First-principles data

a-InGaZnO4 (cooling rate 270 K/ps), O atom (bonded to 2 In, 1 Ga and 1 Zn; 3.04 Å from the defect) at interstitial H (charge -1; as a hydroxyl; nearest metals Zn at 2.4 Å, Ga at 2.4 Å, Ga at 2.5 Å, In at 2.7 Å and Zn at 2.7 Å) by LAK on r2SCAN geometries (remark: such values missed their lab check; a learned potential made the glass; the structure isn't a minimum in HSE06; it may ionize in a larger cell; metals trap two of the electrons, and in HSE06 such forms are almost never as stable as charge +1) -> quadrupole coupling C_Q of ¹⁷O 2.14 MHz
gas-phase dissociative ionization e⁻ + InMe(NH3) → In(NH3)⁺ + CH3 + 2 e⁻ by r2SCAN-D4//ωB97X-D3(BJ) (remark: not checked against measurements) -> thermochemical threshold energy at 0 K 7.09 eV
hydroxylated (-111)-oriented monoclinic ZrO2 surface with 2.3 × 10¹⁴ terminal OH, 2.3 × 10¹⁴ bridging OH and 2.3 × 10¹⁴ H2O per cm², band of the O-H stretch of hydrogen-bonded OH bonded to two Zr (3 modes per cell), 1.3 nm² cell by rev-vdW-DF2 (remark: not checked against measurements) -> infrared intensity (per cell, field normal to the surface) 42 km/mol
bare (111) face of copper, reaction CH3O3S* + H2 → MeSO3H + H* at a full inhibitor layer of methanesulfonic acid (bound by MeSO3H → CH3SO3* + ½ H2; 5.4 per nm²), 1.48 nm² cell, gas at 10 Pa by transition-state theory on r2SCAN+rVV10 (remark: this method missed its lab check on layers' densities and losses) -> log10 of the rate constant of desorption of the gaseous product in s⁻¹ (250 °C) 9.0, log10 of the reaction probability per collision (250 °C) -8.8
a-InZnO (In:Zn = 1:2), O atom (bonded to 3 In; to 3 In and 1 Zn without the defect; 2.99 Å from the defect) at an O vacancy holding one H (charge -1; as H on metal; the missing O was bonded to 4 In; nearest metals In at 1.9 Å, In at 2.2 Å, In at 2.3 Å, In at 2.7 Å and Zn at 2.9 Å) by LAK on r2SCAN geometries (remark: such values missed their lab check; a learned potential made the glass; it may ionize in a larger cell; metals trap two of the electrons, and in HSE06 such forms are almost never as stable as charge +1) -> quadrupole coupling C_Q of ¹⁷O 2.48 MHz
splitting of SiHN(CH3)2* into N(CH3)2* and SiH* on the CoSi2(111) surface with silicon as the outermost layer by r2SCAN+rVV10//rev-vdW-DF2 (remark: not checked against measurements) -> reaction energy (each species adsorbed separately) -0.26 eV
YCo2Si2 [I4/mmm], r2SCAN structure by HSE06 hybrid DFT -> ballistic conductance per area (across the (001) plane) 0.619 ×10¹⁵ S/m², ballistic conductance per area (across the (100) plane) 0.381 ×10¹⁵ S/m², ballistic conductance per area (across the (110) plane) 0.365 ×10¹⁵ S/m², ballistic conductance per area (across the (101) plane) 0.425 ×10¹⁵ S/m², ballistic conductance per area (across the (111) plane) 0.392 ×10¹⁵ S/m²
beta-trisilicon tetranitride, silicon–nitrogen divacancy (VSi–VN), on the N site with 3 Si neighbours at a mean 1.73 Å, net spin 0 μB at charge -1 and 1 μB at charge -2, in a metastable form at charge -1 by DD-r2SCAN (remark: a lower electronic state was found; one charge is never the lowest (negative U); such barriers missed their lab check, and real ones can be far lower) -> classical capture barrier from the configuration-coordinate curves (hole capture at charge -2) 0.13 eV, Marcus capture barrier (hole capture at charge -2) 0.07 eV
Si [Fd-3m], ordered alloy with Zn on 1 of 16 Si sites, neutral Si15Zn cell of symmetry F-43m, in shear on (111) along [11-2], other stresses relaxed by r2SCAN meta-GGA -> true shear stress (at 1.4% shear strain) 0.51 GPa, true shear stress (at 3.5% shear strain) 1.18 GPa, true shear stress (at 7% shear strain) 2.38 GPa, true shear stress (at 10.5% shear strain) 3.62 GPa, true shear stress (at 14% shear strain) 4.87 GPa, true shear stress (at 17.5% shear strain) 5.92 GPa
amorphous Al2O3 with 7.2 OH per nm², reaction O-[C3H9Si]* + Ru(EtCp)2 → O-Ru(EtCp)* + [C3H9Si]EtCp (Ru(EtCp)2 = bis(ethylcyclopentadienyl)ruthenium) at a full inhibitor layer of (dimethylamino)trimethylsilane (bound by SiMe3(NMe2) + H* → SiC3H9* + C2H7N; 2.7 per nm²), 1.11 nm² cell, gas at 10 Pa by transition-state theory on optB88-vdW//r2SCAN+rVV10 (remark: not checked against measurements; a higher saddle may lie on the way; from a constrained structure, not a true saddle; one patch of a glass that a learned potential made; the slab has a lower form; with estimated vibrations) -> log10 of the rate constant of the reaction from the adsorbed state in s⁻¹ (250 °C) -28.2
the third intermediate in the aqueous cleavage of the Si-N bond of Si(CH3)(NH2)2-NHSiH3 (a cluster model of SiCN) by water (helped by H3PO4), 3 further explicit waters, etchant at 1 mol/L, associative path; at this point: adduct by B3LYP-D4/C-PCM -> Si-N distance (bond to the leaving group) 2.023 Å, Si-O distance (new bond) 1.635 Å, angle between the new bond and the bond to the leaving group 90 degrees
rutile-type TiO2, (101) film strained 25% of the way to the lattice of WO2, space group P1 by r2SCAN+rVV10 (remark: not checked against measurements; its symmetry isn't settled) -> mean bond length of Ti 1.958 Å, shortest bond of Ti 1.904 Å, effective coordination number of Ti 5.9, largest displacement of Ti from its ideal site 0.07 Å, largest displacement of O from its ideal site 0.02 Å